hydroxylated α-cristobalite SiO2(101) with 4.9 single silanols per nm², reaction O-H* + SiMe3Cl → O-SiMe3* + HCl (first ligand exchange), 1.63 nm² cell by HSE06-D3(BJ)//r²SCAN+rVV10 (remark: r2SCAN+rVV10 missed its lab check on barriers) → activation barrier (from the adsorbed state) 1.09 eV, transition-state energy (relative to the separated reactants) 0.43 eV, reverse barrier (from the adsorbed products) 1.03 eV, overall barrier (largest rise from any state to a later one, desorption included) 1.09 eV
Si(111) whose top-layer Si atoms each carry one H, etch step (*Si)SiF3 → *SiF + SiF2(g) (SiF2 leaving; once the site has reacted with 2 HF), 1.15 nm² cell by HSE06-D3(BJ)//r²SCAN+rVV10 (remark: r2SCAN+rVV10 missed its lab check on barriers) → activation barrier 2.47 eV, reverse barrier (from the adsorbed products) 0.75 eV